DFT results

compound & space group & system & theory & remark & result \\
\hline
tetragonal Rb₂VCl₄Br₂ & No. 139 & Cs_Rb defect, 1 in every 8 substituted & r²SCAN & - & spin polarisation near the Fermi level 98.26 %; net spin magnetization integrated over the cell 4 μ_B \\
Heusler NbCo₂Al & - & Ge_Al defect, 1 in every 8 substituted & optPBE-vdW & doubtful: the average over energy may be far from the value at the Fermi level itself, and can even change the other way & spin polarisation near the Fermi level -2.70 % \\
cubic Mn₄RhAu₃Sb₄ & No. 215 & - & LAK & doubtful & spin polarisation near the Fermi level 58.77 % \\
tetragonal GdSnO & No. 129 & - & r²SCAN & - & spin polarisation near the Fermi level 5.58 %; maximum local spin moment 6.920 μ_B \\
RhCo2Pt & I-4m2 & (100) surface, 5.5 Å film & PBEsol & doubtful & spin polarisation near the Fermi level -51.64 % \\
L10 PtMn & - & Ta_Mn defect, 1 in every 16 substituted & PBEsol & - & spin polarisation near the Fermi level -5.57 %; net spin magnetization integrated over the cell 4.067 μ_B; maximum local spin moment 3.585 μ_B \\
tetragonal RhPd₁₂Ag₃ & No. 123 & neutral V_Ag defect (site 1 of 2), 32-site supercell & r²SCAN & - & spin polarisation near the Fermi level -27.09 %; maximum local spin moment 1.365 μ_B \\
tetragonal FePt₂Zn & No. 123 & (110) face, film thickness 3.9 Å & HSE06 & doubtful & spin polarisation near the Fermi level -26.99 % \\
cubic Mo₄GaS₈ & No. 216 & - & PBEsol & doubtful: the smearing may have much effect on the result & spin polarisation near the Fermi level -5.67 %; maximum local spin moment 0.096 μ_B \\
Pt₃AgCu₈ & - & thin (001)-oriented layer, approximately 13 Å thick, {111} in cubic notation, with nickel replacing the outermost copper & r²SCAN & - & spin polarisation near the Fermi level -33.64 % \\
orthorhombic MnGa₂SbO₈ & No. 65 & - & r²SCAN+rVV10 & - & spin polarisation near the Fermi level 74.05 %; maximum local spin moment 2.413 μ_B \\
trigonal Fr₂RuF₆ & No. 164 & - & r²SCAN & - & spin polarisation near the Fermi level -100 %; maximum local spin moment 1.327 μ_B \\